Calculations on Pt5AgP (P4/mmm) with DFT-r2SCAN yield a total magnetic moment per atom of 0.00 μB per atom. Calculations on BaSbO$_3$ (#225) with DFT-r2SCAN yield a total magnetic moment per atom of 0.00 μB per atom. Calculations on Fr2CsTe2 (R-3m) with DFT-r2SCAN yield a total magnetic moment per atom of 0.00 μB per atom. With r2SCAN+rVV10, we obtain for NaFeO$_2$·H$_2$O (#19) a total magnetic moment per atom of 0.00 μB per atom. Calculations on ordered Mg$_{0.5}$Hg$_{0.5}$I (#164) with r2SCAN+rVV10 yield a total magnetic moment per atom of 0.00 μB per atom. With DFT-r2SCAN, we obtain for Zr2V3Fe (P63/mmc) a total magnetic moment per atom of 0.00 μB per atom. Calculations on La(CN$_2$)F (#63) with DFT-HSE06 yield a total magnetic moment per atom of 0.00 μB per atom. Calculations on Rb$_6$(O$_2$)Br$_4$ (#167) with r2SCAN+rVV10 yield a total magnetic moment per atom of 0.00 μB per atom. With DFT-r2SCAN, we obtain for MnTcSb$_2$O$_6$ (#146) (remark: the magnetic order is undecided) a total magnetic moment per atom of 0.20 μB per atom. With r2SCAN+D4, we obtain for AsO$_2$Cl$_3$ (#9) a total magnetic moment per atom of 0.00 μB per atom. With DFT-r2SCAN, we obtain for KGd2CuMo4O16 (C2/c) (remark: the magnetic order is undecided) a total magnetic moment per atom of 0.00 μB per atom. With HSEsol, we obtain for Tl$_2$ZrBr$_6$ (#225) a total magnetic moment per atom of 0.00 μB per atom. Calculations on CsKMn$_3$S$_4$ (#12) with DFT-r2SCAN yield a total magnetic moment per atom of 0.00 μB per atom. Calculations on Tl$_4$CdI$_6$ (#128) with r2SCAN+rVV10 yield a total magnetic moment per atom of 0.00 μB per atom. Calculations on CsAs$_3$F$_{10}$ (#6) with DFT-r2SCAN yield a total magnetic moment per atom of 0.00 μB per atom. With DFT-r2SCAN, we obtain for Cs3Ag2AuSb2 (C2/m) a total magnetic moment per atom of 0.00 μB per atom.